{"compound": "ordered In1.5Al0.5Se3", "space_group": "Cm", "system": "Se-site P (site 2 of 6), sublattice concentration 1/18", "method": "HSE06+D3(BJ)", "remark": "doubtful: it includes the strain energy of another functional's geometry", "energy of substitution [eV]": 2.44}
{"compound": "ordered In0.75Ga0.25Se0.75S0.25", "space_group": "Pmc2_1", "method": "vdW-DF2", "computed E_gap [eV]": 0.52}
{"compound": "double perovskite Ba2LuIrO6", "system": "neutral missing O atom, periodic cell with 30 atoms", "method": "PBEsol", "D(E) averaged from about 0.4 eV below to about 0.4 eV above EF [states/eV per atom]": 0.445, "spin polarisation near the Fermi level [%]": -35.78, "total spin magnetic moment of the cell [μB]": 5.939, "maximum site-projected spin moment [μB]": 0.963}
{"compound": "FeCo5", "space_group": "P4/mmm", "system": "(110) facet, film thickness 3.5 Å", "method": "r2SCAN", "computed E_gap [eV]": 0.00}
{"compound": "HfTiNi2Si2", "space_group": "R3m", "system": "(11-20) surface, 4.0 Å film", "method": "PBEsol", "IP [eV]": 4.00}
{"compound": "Sn3PtS5Te3", "space_group": "Cm", "method": "rVV10", "a [angstrom]": 24.89, "b [angstrom]": 3.871, "lattice parameter c [angstrom]": 6.697}
{"compound": "La3GeN", "system": "(100) surface slab, ~10 Å thick, indexed on the ordered crystal's axes, outermost La replaced by Gd", "method": "HSE12s", "computed E_gap [eV]": 0.00}
{"compound": "ordered AgGe2As1.5P1.5", "space_group": "P1", "method": "r2SCAN", "theoretical density [g/cm³]": 5.117, "mean distance to the closest neighbouring atom [angstrom]": 2.392, "a [angstrom]": 6.813, "b [angstrom]": 6.868, "lattice parameter c [angstrom]": 6.916, "average distance from P to its 4 nearest neighbors [angstrom]": 2.405}